Simulation summary

When Ba on Hf's site next to S on O's site in monoclinic HfO2 (P21/c) (charge -1, spin 1/2, on the O site with 3 Hf at a mean 2.08 Å, about C1 symmetry, nucleus: Hf with 7 O at 2.05 to 2.29 Å, 3.39 Å from the atom with the most spin) is calculated with PBEsol on HSE06 geometries (remark: this charge is never the stable one; the isotropic part lacks core polarization), the isotropic hyperfine coupling constant of ¹⁷⁷Hf is -7.99 MHz and the ¹⁷⁷Hf dipolar HFC A<sub>dip</sub> (A∥ = A<sub>iso</sub> + 2A_dip) is -0.28 MHz.